crystal, case, theory, remark, result
"thermal ALD of NiSi on Ni/Si-terminated NiSi(111) from Ni(CH2CHCH2)2, then SiH2I2", "doses: 10 Pa for 2 s then 100 Pa for 10 s, with 5 s purges", a mean-field microkinetic model on r²SCAN+rVV10//rev-vdW-DF2 (worse than guessing on published processes), "this model missed its lab check; growth from the precursor alone may be false; the model has no sink for the precursor's carbon, so any that stays limits growth; some by-products' volatility is assumed; no growth of NiSi, with solid SiC favoured; that may be false, as this functional puts deposition too far uphill; not yet steady", net per-cycle Ni growth at 100 °C 0.00 atoms/nm²; net per-cycle Si growth at 100 °C 0.0053 atoms/nm²
thermal atomic layer deposition of Ni₂Si on the Ni-terminated (100) surface of δ-Ni₂Si (lattice parameters b < a < c) by sequential exposure to Ni(CH₂CHCH₂)₂ and Si₃H₈, "doses: 10 Pa for 2 s then 100 Pa for 10 s, with 5 s purges", a mean-field microkinetic model on rev-vdW-DF2 (worse than guessing on published processes), "this model missed its lab check; growth from the precursor alone may be false; the precursor already loosens a ligand as it lands; the model has no sink for the precursor's carbon, so any that stays limits growth; saturation is unsure, as dense layers rebuild the surface; unlimited, CVD-like growth from an endless supply of gas, off the film's composition, with solid C favoured", net per-cycle Ni growth at 400 °C 95000 atoms/nm²; net per-cycle Si growth at 400 °C 190000 atoms/nm²
"thermal ALD of NiSi2 on Si-terminated NiSi2(111) from Ni(dmap)2, then SiH2Cl2", "doses: 10 Pa for 2 s then 100 Pa for 10 s, with 5 s purges, dmap: 1-dimethylamino-2-propoxide", a mean-field microkinetic model on RPBE//rev-vdW-DF2 (worse than guessing on published processes), "this model missed its lab check; growth from the precursor alone may be false; the model has no sink for the precursor's carbon, so any that stays limits growth; some by-products' volatility is assumed; saturation is unsure, as dense layers rebuild the surface; no growth of NiSi2; that may be false, as this functional puts deposition too far uphill", net per-cycle Ni growth at 100 °C 0.00 atoms/nm²; net per-cycle Si growth at 100 °C 0.00 atoms/nm²; net per-cycle Ni growth at 200 °C 0.00 atoms/nm²; net per-cycle Si growth at 200 °C 0.00 atoms/nm²; net per-cycle Ni growth at 300 °C 0.00 atoms/nm²; net per-cycle Si growth at 300 °C 0.00 atoms/nm²